- La₂Ir₆Zn (P3̄m1): HSE06 calculated band gap Eg 0.00 eV
- Y₂PdAs₂(112̄0) surface (P6₃mc), 6.4 Å film: HISS calculated band gap Eg 0.47 eV
- Pt₅PdCu₆(001) surface (P2/m), 6.5 Å film: PBEsol+DMFT calculated band gap Eg 0.00 eV
- WO2 (Fm-3m), (111) surface, 14.1 Å film: HSE06 calculated band gap Eg 0.00 eV
- In₂AsPS₂ (Pm): HSE06 calculated band gap Eg 0.00 eV
- MoNi₂Si₃ (Pmc2₁): HSE06 calculated band gap Eg 0.00 eV
- Cd₂Zn₅HgS₂Te₆ (Amm2): HSE06 calculated band gap Eg 1.52 eV
- Ti₂Nb₅Mo (I4/mmm): r2SCAN calculated band gap Eg 0.00 eV
- TlCoBiCl₆(112̄0) surface (P312), 6.7 Å film: HSE06 calculated band gap Eg 4.14 eV
- TaMo2CN2 (P-6m2), (11-20) surface, 4.3 Å film: GAM calculated band gap Eg 0.00 eV
- SrPt₂GaGe(100) surface (P4/nmm), 8.6 Å film: HSE06 calculated band gap Eg 0.00 eV
- MgZn₂WN₄ (I4̄2m): HSE06 calculated band gap Eg 3.63 eV